1. α-cristobalite SiO<sub>2</sub>(101) surface with 4.9 single silanol groups/nm², reaction O-SnBr3* + H2O → O-SnBr2(OH)* + HBr (co-reactant's ligand exchange; following O-H* + SnBr4 → O-SnBr3* + HBr; the grafted Sn is bonded to one O of the surface), in-plane supercell area of 1.63 nm²: RPBE//r²SCAN+rVV10 (remark: not checked against measurements) E<sub>ads</sub> before reaction (negative = bound) -0.33 eV, ΔE<sub>rxn</sub> (separated reactants → separated products) 0.56 eV, reaction energy from isolated reactants to adsorbed products (before desorption) 0.51 eV, desorption energy of the gaseous byproduct 0.05 eV
2. Ge(100) (2×1) dimer surface, one OH and one H per dimer, OH on the same-side atom of successive dimers, reaction O-H* + AlMe3 → O-AlMe2* + CH4 (first ligand exchange), A = 1.28 nm² per surface cell: ωB97M-V//r²SCAN+rVV10 (remark: not checked against measurements) reactant adsorption energy (negative if bound) -1.53 eV, ΔE<sub>rxn</sub> from the separated reactants to the separated products -2.44 eV, best-site reaction energy including product desorption, from separated reactants to separated products (best of the sites found) -2.54 eV, reaction energy from separated reactants to adsorbed products, before desorption -2.67 eV, desorption energy E<sub>des</sub> (gaseous product) 0.23 eV
3. H-Si(100) surface (2×1, 1 H on each dimer atom), etch step (*Si)2(*SiH)SiH + H(g) → (*Si)2SiH2 + *SiH (H• breaking the Si-Si dimer bond; doped with P; P in place of a subsurface Si, two bonds from the site), simulation cell of 1.18 nm²: rev-vdW-DF2//r²SCAN+rVV10 (remark: not checked against measurements; a state is metallic, and so sensitive to the k-mesh; the radical is already chemically bound) E<sub>ads</sub> of the reactant (negative if bound) -1.48 eV
4. β-Si<sub>3</sub>N<sub>4</sub>(0001) with respective NH<sub>2</sub> and NH surface densities of 6.0 and 6.0 nm⁻², reaction N-H* + Zr(MeCp)2Me(OMe) → N-Zr(MeCp)2(OMe)* + CH4 (first ligand exchange), in-plane supercell area of 1.50 nm²: RPBE//r²SCAN+rVV10 (remark: not checked against measurements) E<sub>ads</sub> before reaction (negative = bound) 0.42 eV, ΔE<sub>rxn</sub> (separated reactants → separated products) 0.50 eV, final-state energy with the by-product desorbed, referenced to the isolated reactants (best site found) 0.07 eV, reaction energy from isolated reactants to adsorbed products (before desorption) 0.61 eV, desorption energy of the gaseous byproduct -0.10 eV